Calculated properties

HSE predicts that the (010) surface of Cd5STe4 [Cm] (6.8 Å film) has an electron affinity of 3.55 eV.
HSE gives the (010) face of ordered In$_{0.5}$Al$_{0.5}$P$_{0.25}$Sb$_{0.75}$ [Cm] (4.4 Å thin film) an electron affinity of 3.44 eV.
GGA-PBEsol gives the (010) surface of InAl2N3 [Cc] (4.9 Å film) an electron affinity of 4.09 eV.
r²SCAN gives the (010) surface of In3SbS6 [P21/m] (3.8 Å film) an electron affinity of 4.09 eV.
DFT-LDA predicts that the (100) face of B1 O2 Se1 Y1 [Cmc2$_1$] (11.2 Å thin film) has an electron affinity of 2.81 eV.
HISS predicts that the (11-20) surface of KSrSb [P63/mmc] (11.5 Å film) has an electron affinity of 2.30 eV.
r²SCAN predicts that the (001) surface of Ba2SeTe [Pmmn] (9.6 Å film) has an electron affinity of 2.42 eV.
r²SCAN predicts that the (100) surface of KCaAs [P4/nmm] (5.1 Å film) has an electron affinity of 1.57 eV.
As measured, ZnTe (cubic, F-43m) has an electron affinity of 3.53 eV (298 K). HSE predicts that the (010) surface of ZnTe [Pmmn] (19.8 Å film) has an electron affinity of 3.32 eV.
HISS predicts that the (110) face of Bi3 Br2 Na1 O4 [Amm2] (7.8 Å thin film) has an electron affinity of 2.68 eV.
HSE12s predicts that the (11-20) face of Br1 H1 S1 Sr1 [P6$_3$mc] (7.0 Å thin film) has an electron affinity of 1.85 eV.
r2SCAN+D3(BJ)-ATM predicts that the (100) surface of RaBe2P2 [I4/mmm] (7.5 Å film) has an electron affinity of 3.57 eV.
r2SCAN+D3(BJ) predicts that the (010) surface of Ag2HgGeS3Te [Cm] (12.0 Å film) has an electron affinity of 4.73 eV.
HISS gives the (11-20) face of Al1 Ba1 H1 Sn1 [P3m1] (9.1 Å thin film) an electron affinity of 3.19 eV.
sX-LDA gives the (10-10) face of diindium trisulfide [R-3c] (3.8 Å thin film) an electron affinity of 4.53 eV.
GGA-PBEsol predicts that the (001) surface of InGa2AlSe6 [C2/c] (6.5 Å film) has an electron affinity of 4.45 eV.
GGA-PBEsol predicts that Si substituting for P in a sheet of P2WO8 (1 in 6) (remark: doubtful) has an electron affinity of 9.09 eV.
HSE gives the (100) face of Br1 H1 K2 O1 [P2$_1$/m] (19.0 Å thin film) an electron affinity of 0.78 eV.
r2SCAN+rVV10 predicts that the (001) face of bismuth manganese trioxide [Pnma] (5.4 Å thin film) has an electron affinity of 3.84 eV.
HSE gives the (010) face of Ca1 Cu1 La1 Te3 [P2$_1$/m] (8.6 Å thin film) an electron affinity of 3.13 eV.
GGA-PBEsol predicts that the (001) face of Ca1 Fe1 Ge2 O6 [C2/c] (5.2 Å thin film) has an electron affinity of 4.31 eV.
HSE gives the (101) surface of Sr2Sb2Te [I4/mmm] (12.5 Å film) an electron affinity of 2.46 eV.
HSE gives the (100) face of Al2 As6 Ga3 In1 [C2] (12.1 Å thin film) an electron affinity of 3.94 eV.
r²SCAN predicts that the (010) surface of Hg3ZnS4 [Cm] (4.0 Å film) has an electron affinity of 4.12 eV.